We ran LDA on intermetallic Hf$_{5}$CoZn$_{4}$ [P4/mmm, No. 123] and found that its near-Fermi-level density of states (DOS, window half-width ≈ 0.2 eV) is 0.489 states/eV per atom.
When Ga3AsBi2 [P4/mmm] is calculated with PET-OMAD-S (machine-learned potential) (remark: without LO-TO splitting), the maximum zone-center phonon frequency (no LO-TO splitting) is 129 cm⁻¹.
When Li$_{2}$MgCdF$_{6}$ (lithium magnesium cadmium fluoride) [P4/mmm, No. 123] is calculated with HSE06@PBE, the theoretical direct band gap is 7.123 eV.
When C11b Cr$_{2}$Al (+1.5% [001] uniaxial strain, lateral dimensions fixed) is calculated with r²SCAN+rVV10, the near-Fermi-level density of states (DOS, window half-width ≈ 0.2 eV) is 0.770 states/eV per atom, the mean magnitude of the group velocity on the Fermi surface is 3.083 10⁵ m/s, the elastic strain energy is 2.436 meV/atom and the stress along the uniaxial loading direction (positive for tension) is 4.475 GPa.
When BiBr$_{3}$ (bismuth(III) bromide) [P2$_{1}$/c, No. 14] ([010] axis strained uniaxially by +1%) is calculated with rev-vdW-DF2, the maximum first-shell bond length around bismuth is 2.899 Å and the mean transverse normal strain is -0.278 %.
When intermetallic PtNi$_{3}$Al$_{4}$ [Im-3m, No. 229] is calculated with MACE-MPA-0 (machine-learned potential), the ΔH$_{f}$ is -0.71 eV atom⁻¹.
When YGaBr6 [Fm-3m] is calculated with SevenNet-0 (machine-learned potential) (remark: without LO-TO splitting), the maximum zone-center phonon frequency (no LO-TO splitting) is 209 cm⁻¹.
We ran PBEsol on Cu$_{2}$HgPbS$_{2}$Te$_{2}$ [Fmm2, No. 42] and found that its ΔH$_{f}$ is -0.13 eV atom⁻¹.
We ran HSE06+D3(BJ) on C$_{10}$Br$_{22}$ [P-1, No. 2] (biaxially strained by -0.8% in the (100) plane) and found that its volume per atom is 24.3 Å³/atom.
When intermetallic MnFe$_{5}$Ga$_{4}$ [P4/mmm, No. 123] (sheared by +3.38% between the [100] and [001] axes) is calculated with OFR2, the near-Fermi-level density of states (DOS, window half-width ≈ 0.2 eV) is 1.074 states/eV per atom, the spin polarization near the Fermi level is -32.70 % and the maximum spin magnetic moment on a single atom is 2.347 μ_B.
When MoPt3S8 [C2/m] is calculated with BEEF-vdW, the near-Fermi-level density of states (DOS, window half-width ≈ 0.4 eV) is 0.313 states/eV per atom.
When C$_{6}$H$_{3}$Cl$_{3}$ [C2/c, No. 15] (biaxially strained by -0.8% in the (001) plane) is calculated with HSE06+D3, the volume per atom is 15.1 Å³/atom.
When Sn$_{3}$Hg$_{3}$Se$_{2}$Te$_{4}$ [Cm, No. 8] is calculated with PET-OMAD-S (machine-learned potential), the ΔH$_{f}$ is -0.22 eV atom⁻¹.
When CdPbAs$_{2}$ (cadmium lead arsenide) [I-42d, No. 122] is calculated with optB88-vdW, the theoretical bandgap energy is 0.00 eV.
We ran vdW-DF2 on Ca$_{3}$GeO$_{5}$ [P-43m, No. 215] (biaxially strained by -1% in the (001) plane) and found that its theoretical bandgap energy is 2.27 eV.
When TeS [P1, No. 1] is calculated with vdW-DF3-opt1, the theoretical bandgap energy is 0.60 eV.
We ran PBEsol on TaNb7 [I4/mmm] and found that its volume per atom is 17.5 Å³/atom.
We ran PBEsol on intermetallic Rh$_{3}$Co [Pm-3m, No. 221] ([110] axis strained uniaxially by +1.5%) and found that its magnetization M is 0.70 μB per atom.
When intermetallic Mn$_{3}$Cu$_{5}$ [P2/m, No. 10] is calculated with r²SCAN, the near-Fermi-level density of states (DOS, window half-width ≈ 0.4 eV) is 0.477 states/eV per atom and the maximum spin magnetic moment on a single atom is 3.999 μ_B.
When CsGeBiI$_{6}$ [P312, No. 149] is calculated with HISS, the volume per atom is 51.2 Å³/atom.
We ran MACE-MPA-0 (machine-learned potential) on In$_{3}$GaAl$_{3}$P$_{7}$ (indium gallium aluminum phosphide) [R3m, No. 160] (biaxially strained by +1% in the (0001) plane) and found that its volume per atom is 23.5 Å³/atom.
When foordite (tin niobate) ([100] axis strained uniaxially by -3.6%) is calculated with r²SCAN, the maximum first-shell bond length around oxygen is 2.233 Å and the mean transverse normal strain is 0.941 %.
When intermetallic NiCu$_{2}$ [P-3m1, No. 164] is calculated with PBEsol, the ΔH$_{f}$ is 0.00 eV atom⁻¹.
We ran N12 on cubic antiperovskite Sr$_{3}$SnO (sheared by +1.5% between the [110] and [001] axes) and found that its elastic strain energy is 0.809 meV/atom and its shear stress is 0.647 GPa.
When Mg4NiPtS8 [C2/m] (+1.6% uniaxial strain along [100]) is calculated with PBEsol, the theoretical bandgap energy is 0.00 eV.
We ran HSE06+D3 on C$_{7}$H$_{8}$N$_{4}$Te [P2$_{1}$, No. 4] and found that its shortest H–X distance (X in the first shell) is 1.025 Å and its maximum first-shell bond length around hydrogen is 1.091 Å.
We ran r²SCAN on MnPd5 [Amm2] (+1.5% uniaxial strain along [100], other dimensions held) and found that its theoretical bandgap energy is 0.00 eV.
When MgAuAs (magnesium gold arsenide) [P6$_{3}$/mmc, No. 194] (with the lattice vectors of MgAuP) is calculated with HSE06, the theoretical bandgap energy is 0.00 eV.
We ran SevenNet-0 (machine-learned potential) on PtCu$_{2}$Te$_{6}$ (platinum copper telluride) [P-31m, No. 162] and found that its volume per atom is 24.4 Å³/atom.
When C$_{4}$H$_{10}$N$_{2}$S$_{4}$ [P2$_{1}$/c, No. 14] (sheared by +3% between the [010] and [001] axes) is calculated with r²SCAN+D3(BJ), the ⟨d$_{NN}$⟩ is 1.218 Å, the shortest C–X distance (X in the first shell) is 1.086 Å and the maximum first-shell bond length around carbon is 1.460 Å.
We ran r²SCAN on Sc2AgZn [Pmma] and found that its near-Fermi-level density of states (DOS, window half-width ≈ 0.2 eV) is 0.693 states/eV per atom.
When Sc$_{4}$AsTe$_{3}$ [Cmmm, No. 65] is calculated with PET-OMAD-S (machine-learned potential), the K$_{0}$ is 72 GPa.